Calculated properties

DFT-PBEsol run on ScIn₂GaO₆ in Cm, no. 8, neutral oxygen vacancy (V_O) (next to 3 In and 2 Sc), 30-atom host supercell, chemical potentials taken from the elemental phases finished: formation energy = 4.42 eV
DFT-HSE06 run on W₂MoSe₂Te₄ in P-6m2, no. 187, niobium replacing molybdenum (Nb_Mo), 1-in-4 replacement (remark: doubtful: it includes the strain energy of another functional's geometry) finished: substitution energy = -1.11 eV
DFT-PBEsol run on V₅Ge in Cmmm, no. 65 finished: volume = 13.0 Å³/atom
DFT-HSE06 run on Cu₂CdSiS₂Te₂ in C2, no. 5, selenium replacing tellurium (Se_Te), 1-in-8 replacement finished: calculated widest gap near the Fermi level = 1.628 eV, calculated gap between filled and empty levels = 1.628 eV
DFT-r2SCAN run on CoPt₃Ni₃ in Cm, no. 8 finished: density of states within about 0.4 eV of the Fermi level = 0.959 states/eV per atom, spin polarisation near the Fermi level = -61.67 %, largest spin moment on one atom = 2.114 μB
DFT-r2SCAN run on ScCuGe in P-62m, (10-10) surface, 16.7 Å film finished: work function = 3.09 eV
rVV10 run on ThOI₂ in R3m, no. 160 finished: calculated widest gap near the Fermi level = 1.439 eV, calculated gap between filled and empty levels = 1.439 eV
SevenNet-l3i5 (machine-learned potential) run on BaYB₁₂ in P4/mmm, no. 123, neutral native yttrium interstitial (Yᵢ), 28-atom host supercell, chemical potentials taken from the elemental phases finished: formation energy = 4.04 eV
DFT-r2SCAN run on Pd₂SbTe₃ in P-3, no. 147, neutral tellurium on the palladium site (Te_Pd) (next to 2 Sb and 4 Te), supercell of 36 atoms finished: density of states within about 0.4 eV of the Fermi level = 0.464 states/eV per atom
r²SCAN+SOC run on Ti2RuPt5 in Pbam, neutral Ti-on-Ru antisite, 32-atom cell, from the pure elements (remark: doubtful: it includes the strain energy of another functional's geometry) finished: formation energy = -0.69 eV
DFT-PBEsol run on Co3Cu3S8 in R-3m, neutral Cu-on-Co antisite, 28-atom cell, from the pure elements finished: formation energy = 1.63 eV
r²SCAN+rVV10 run on cinnabar-type HgSe in P3221 finished: lattice constant a = 4.301 Å, lattice constant c = 9.808 Å